Crystal & Symmetry & System & Functional & Remark & Result \\
\hline
Ni & #225 & kink in the A-type step on the (111) surface, non-reconstructed (9 7 13) vicinal model, 6.1 Å between kinks, 8.2 Å terraces, Ni site with CN = 6 for r$_{cut}$ = 2.94 Å & DFT-PBEsol & - & outward displacement from the bulk position normal to the vicinal surface -0.14 Å; mean bond strain with respect to the bulk crystal -2.7 %; centre of gravity of the occupied d states referenced to the Fermi energy -1.62 eV; local magnetic moment 0.77 Bohr magnetons \\
(10$\bar{1}$0) ZrB$_2$ surface & #191 & AlB$_2$-type structure, 16.5 Å slab relaxed in a 1×1 surface cell, cleaved between planes 0.91 Å apart, B-terminated on one side and Zr-terminated on the other, on the Zr-terminated face, for the topmost Zr atom & DFT-r2SCAN & r2SCAN probably overstates the clean faces' magnetism & z − z$_{bulk}$ (z along the outward surface normal) -0.06 Å; in-plane displacement from the bulk position 0.00 Å; Bader charge 1.29 e; shortest Zr-B interatomic distance 2.493 Å \\
(100) TaP surface & #109 & NbAs-type structure, 16.6 Å slab, relaxed in the 1×1 cell, a cut that shares one atomic plane's atoms between the two sides, with Ta and P outermost on both sides, on one of the slab's two faces, for the Ta atom 1.64 Å below the outermost atom & DFT-r2SCAN & r2SCAN probably overstates the clean faces' magnetism; the clean faces are a reconstruction, which may need heat to form & z − z$_{bulk}$ (z along the outward surface normal) -0.07 Å; in-plane displacement from the bulk position 0.09 Å; Bader charge 1.40 e; shortest Ta-P interatomic distance 2.472 Å \\
Ir & #225 & ledge along [1$\bar{1}$0] on the (110)-oriented surface, unreconstructed monolayer-high step modeled by a (3 3 $\bar{1}$) vicinal slab with 5.8 Å terraces, at the Ir site having 11 neighbors within a radius of 3.25 Å & DFT-PBEsol & - & outward displacement from the bulk position normal to the vicinal surface 0.06 Å; mean bond strain with respect to the bulk crystal -0.1 %; centre of gravity of the occupied d states referenced to the Fermi energy -3.62 eV \\
(10$\bar{1}$4) AlN surface & #186 & wurtzite structure, 18.1 Å slab, relaxed in the 1×1 cell, cut between atomic planes 0.38 Å apart, with Al outermost on both sides, on one of the slab's two faces, for the outermost N atom & DFT-r2SCAN & the clean faces are a reconstruction, which may need heat to form; may depend on the slab's thickness & outward displacement relative to the bulk-terminated position, lower of 2 distinct values -0.01 Å; Δz relative to the bulk site, outward positive, highest of 2 distinct values 0.34 Å; lateral shift from the ideal bulk position, minimum of 2 distinct values 0.07 Å; in-plane shift from the bulk-terminated position, upper of its 2 distinct values 1.70 Å; q$_{Bader}$ (lower of 2 distinct values) -2.37 e; Bader charge (higher of 2 distinct values) -2.35 e \\
(100) BeTe surface & #216 & slab thickness 19.8 Å, surface cell 1×1, ions relaxed, plane spacing d = 1.42 Å at the cut, as-cut terminations Be and Te, Be side, Be atom at depth 1.48 Å (outermost atom at 0) & DFT-r2SCAN & the clean faces are a reconstruction, which may need heat to form; may depend on the slab's thickness & z − z$_{bulk}$ (z along the outward surface normal) 0.15 Å; in-plane displacement from the bulk position 0.16 Å; Bader charge 1.44 e; minimum Be-Be distance 2.327 Å \\
NiAl & #221 & kink in the [1$\bar{1}$1]-oriented step on the (110) surface, unreconstructed vicinal (6 5 $\bar{2}$) surface, kink spacing 8.3 Å, terrace width 7.7 Å, kink with 0.5 extra Al atoms relative to bulk and terraces, mean over Al atoms with 10 neighbours within 2.98 Å & DFT-PBEsol & - & outward displacement from the bulk position normal to the vicinal surface 0.10 Å; mean bond strain with respect to the bulk crystal 0.8 % \\
Al & #225 & kink in the [011]-oriented step on the (100) surface, non-reconstructed (29 $\bar{5}$ 3) vicinal model, 11.4 Å between kinks, 10.3 Å terraces, Al site with CN = 11 for r$_{cut}$ = 3.41 Å & DFT-PBEsol & - & outward displacement from the bulk position normal to the vicinal surface 0.03 Å; mean bond strain with respect to the bulk crystal 0.1 % \\
Co & #225 & kink in the close-packed type-B ledge, whose riser is a triangular microfacet, on the (111) surface, unreconstructed, from vicinal (13 15 7), kink spacing 8.6 Å, terrace width 7.1 Å, averaged over Co atoms with coordination number 11 (cutoff 2.94 Å) & DFT-PBEsol & - & outward displacement from the bulk position normal to the vicinal surface 0.04 Å; mean bond strain with respect to the bulk crystal -0.3 %; centre of gravity of the occupied d states referenced to the Fermi energy -2.23 eV; local magnetic moment 1.62 Bohr magnetons \\
Mo & Im-3m & kink in the step along [-111] on the (211) surface, unreconstructed, from the vicinal (15 7 10) surface with kinks 8.1 Å apart and terraces 11.6 Å wide, for the Mo atom with 13 neighbours within 3.25 Å & DFT-PBEsol & - & outward displacement from the bulk position normal to the vicinal surface 0.05 Å; mean bond strain with respect to the bulk crystal -0.8 %; centre of gravity of the occupied d states referenced to the Fermi energy -2.65 eV \\
(101) TiO$_2$ surface & #141 & anatase structure, 17.6 Å slab, relaxed in the 1×1 cell, cut between atomic planes 1.18 Å apart, with O outermost on both sides, for the Ti atom 0.85 Å below the outermost atom & DFT-r2SCAN & may depend on the slab's thickness & z − z$_{bulk}$ (z along the outward surface normal) -0.14 Å; in-plane displacement from the bulk position 0.01 Å; Bader charge 2.28 e; shortest Ti-O interatomic distance 1.774 Å \\
TiN & #225 & type A step edge (close-packed, square-microfaceted) on the titanium-terminated (111) face, unreconstructed, one layer high, from the vicinal (335) surface with terraces 9.5 Å wide, second lowest-energy edge termination in PBEsol at midway chemical potentials, whose least coordinated atom is Ti with 3 neighbours, with 0.33 more N atoms per period than the crystal and its terraces would have, for the N atom with 5 neighbours within 2.53 Å & DFT-PBEsol & - & outward displacement from the bulk position normal to the vicinal surface 0.07 Å; mean bond strain with respect to the bulk crystal -1.5 % \\